Computed values

| crystal | symmetry | system | method | remark | result |
|---|---|---|---|---|---|
| WNbS2Se2 | Amm2 | - | DFT (LDA) | - | density of states within about 0.4 eV of the Fermi level 0.454 states/eV per atom |
| YPbGe | Pm, monoclinic | - | r2SCAN+SOC | doubtful | density of states within about 0.4 eV of the Fermi level 0.416 states/eV per atom |
| Mg6Zn3Cd | Cm, monoclinic | - | SCAN | - | density of states within about 0.4 eV of the Fermi level 0.310 states/eV per atom |
| Al8P4As3Sb | P3m1, trigonal | -2.25% [11-20] uniaxial strain, lateral dimensions fixed | DFT-HSE06 | - | calculated band gap 0.7 eV |
| InAl2GaP2Sb2 | Pm, monoclinic | in the InAl2GaAs2Sb2 lattice | r2SCAN+D3(BJ)+SOC | - | calculated smallest direct gap 0.384 eV |
| ZnAl2SnN4 | I-4, tetragonal | - | DFT-PBEsol | - | lowest optical phonon at the zone centre (negative if imaginary) 166.9 cm⁻¹; mean electronic relative permittivity 5.833; long-wavelength refractive index (mean over directions) 2.415; birefringence (extraordinary less ordinary index) -0.013 |
| NaMgSbO4 | I-4, tetragonal | at 20 GPa | DFT-r2SCAN | - | volume 11 Å³ per atom |
| KHI2 | I4/mcm, tetragonal | (001) biaxial strain, ε∥ = +3%, ε⊥ = 0 | DFT-r2SCAN | - | mean distance to the nearest neighbour 2.384 Å; shortest distance from K to its first shell of neighbours 3.778 Å; longest distance from K to its first shell of neighbours 3.778 Å |